LiBC [P63/mmc] / Pollmann-Büttner model on r2SCAN, with the ions' screening, across the indirect gap / binding energy of the indirect exciton with the ions' screening: 0.0093 eV
CsHgSbSe3 [Cc] / r2SCAN+rVV10 / binding energy of the indirect exciton with the ions' screening: 0.0431 eV / binding energy of the lowest exciton with the ions' screening: 0.0431 eV / radius of the lowest exciton with the ions' screening: 14.3 Å / phonon energy under which nine tenths of the ions' screening lies: 25 meV / share by which the ions weaken the lowest exciton's binding: 48 %